Simulation summary

## HfSi2O6 [#15]
a search for hops corrected in HSE06 (with a learned potential, which alone relaxed some or all structures) results
copper interstitial migration energy along the most favorable pathway (HSE06): 0.516 eV

## spinel CdIn2Se4
DFT-r2SCAN results
shear modulus μ: 19 GPa
Young's modulus E: 52 GPa

## sodium erbium bromide (Na3ErBr6) [#14]
r²SCAN+rVV10 results
mean atomic volume: 28.3 A^3/atom

## Mo-Ru compound MoRu2 [#12]
DFT-r2SCAN results
shear modulus μ: 147 GPa
Young's modulus E: 380 GPa

## La-Pt compound LaPt8 [#139]
DFT-r2SCAN results
shear modulus μ: 53 GPa
Young's modulus E: 147 GPa

## Zn2Sn2Sb3As [#5]
HSE06 with spin-orbit coupling results
offset of the lowest direct bandgap above the fundamental bandgap (HSE06 hybrid functional with spin–orbit interaction): 0.00 eV
SOC-induced band gap narrowing (HSE06): 0.19 eV

## Pb4Sb3 [R-3m], (0001) surface
r²SCAN+rVV10 results
surface energy: 0.35 J m⁻²

## Mg-Zr compound MgZr3 [#221]
r²SCAN+rVV10 results
net spin moment: 0.00 Bohr magnetons per atom

## YAl7N8 [Cm], Cr on Al's site
r²SCAN, against HSE06's band edges results
donor CTL below the CB minimum: 2.16 eV
defect acceptor level above the valence band edge: 3.30 eV
depth of the deepest CTL from the closest band edge: 2.16 eV
defect luminescence band maximum: 1.61 eV
classical capture barrier: 0.86 eV

## Y-Zn-Bi compound Y6ZnBi2 [#189]
DFT-r2SCAN results
volumetric mass density: 6.48 g/cm³
E_hull (compound itself excluded from the hull): -13 meV atom⁻¹
energy of cohesion: 4.04 eV atom⁻¹
DOS(E_F): 0.38 per eV per atom

## Mg2GaPN4 [#82]
DFT-HSE06 results
mean atomic volume: 10.9 A^3/atom

## Mg16Zn7BeSe16S8 [Pm]
r²SCANh results
theoretical energy gap: 3.80 eV